{"compound": "AlHgCuTe₃", "space_group": "P222₁", "system": "temperature: 300", "method": "r²SCAN", "κ_L along c at 300 K (r2SCAN-BTE) [W/m·K]": 0.86}
{"compound": "W₃Mg₃Si₄O₁₀S₆F₂", "space_group": "P1", "method": "r2SCAN+rVV10", "incompressibility [GPa]": 70}
{"compound": "ReSeS", "space_group": "C2/c", "method": "vdW-DF-cx", "energy per unit area required to peel a layer from the bulk [meV/Å^2]": 20.2}
{"compound": "AlZnRb₂As₂Br", "space_group": "I4̄m2", "method": "r²SCAN", "calculated bandgap [eV]": 1.04}
{"compound": "Mn₃As", "space_group": "Cmcm", "system": "double counting: fixed, bands: r2scan, kelvin: 600", "method": "r2SCAN+DMFT at 600 K with a fixed double counting", "resistivity change with the assumed scattering rate scaled by 0.1 [%]": 0.00, "DMFT-calculated S²/ρ in the PM phase at 600 K [μW/(cm K²)]": 0.3, "κ_el (DMFT, PM phase, T = 600 K) [W/m·K]": 6.1}
{"compound": "GaB₄N₅", "space_group": "I4̄m2", "system": "temperature: 300, grain: 20", "method": "r²SCAN", "κ_L along c at 300 K (r2SCAN-BTE) [W/m·K]": 83.05}
{"compound": "(311̄)-oriented TiZr₃N₄ surface", "space_group": "C2/m", "method": "r²SCAN", "E_surf [J/m²]": 1.52}
{"compound": "Bi2O2ICl", "space_group": "Pmma", "system": "(001) surface", "method": "r2SCAN+rVV10", "E_surf [J/m²]": 0.11}